Calculated properties

Nd2Al2SiGe3 in No. 156 by GGA-PBEsol -> ΔEf -0.55 eV atom⁻¹
ZrNb2WN4 in No. 156 by r2SCAN+SOC (remark: doubtful: it includes the strain energy of another functional's geometry) -> ΔEf -1.11 eV atom⁻¹
Ag2Sb2SeS5 in No. 8 by r2SCAN+D3(BJ) (remark: doubtful: it includes the strain energy of another functional's geometry) -> ΔEf -0.17 eV atom⁻¹
Cd2HgS3 in Cmc21 by rev-vdW-DF2 (remark: doubtful: it includes the strain energy of another functional's geometry) -> ΔEf -0.52 eV atom⁻¹
In4BiSb3S8 in R-3m by MACE-MPA-0 (machine-learned potential) -> ΔEf -0.30 eV atom⁻¹
ordered Al3Te3.5Se0.5 in No. 6 by r2SCAN+D3(BJ) (remark: doubtful: it includes the strain energy of another functional's geometry) -> ΔEf -0.43 eV atom⁻¹
plumboselite (Pb3SeO5) in No. 36, two-dimensional crystal, 1-layer by r²SCAN (remark: doubtful: it includes the strain energy of another functional's geometry) -> ΔEf -1.12 eV atom⁻¹
Pb4Sn2S2Te3Se in No. 8 by SevenNet-l3i5 (machine-learned potential) -> ΔEf -0.42 eV atom⁻¹